DFT results

When a Mo-for-Ru substitution (site 5 of 5) in trigonal Ir$_2$Ni$_3$Ru$_5$ [P3m1, No. 156] (6.67% Mo) is calculated with DFT (PBEsol), the average DOS within approximately ±0.4 eV of the Fermi level is 1.134 states/eV per atom, the spin polarisation near the Fermi level is -20.79 %, the total magnetic moment per cell is 4.466 μ_B and the largest local spin magnetic moment μ$_{spin}$ is 0.632 μ_B.

When a Pt-for-Zr substitution (4-fold site) in tetragonal GeO$_8$Zr$_3$ [I$\bar{4}$2m, No. 121] (1 in 12) is calculated with r2SCAN meta-GGA, the ΔE$_{sub}$ is 10.73 eV.

We ran r2SCAN+rVV10+SOC on neutral antisite Ga on the In sublattice (site 4 of 4) in monoclinic Al$_3$GaIn$_4$N$_8$ [Pm, No. 6] (32-atom cell, from the pure elements) (remark: doubtful: it includes the strain energy of another functional's geometry) and found that its formation energy is -1.27 eV.

When the (010) surface plane of orthorhombic OZr$_2$ [Pnnm, No. 58] (8.5 Å film) is calculated with r2SCAN meta-GGA, the surface energy per unit area is 2.53 J/m2.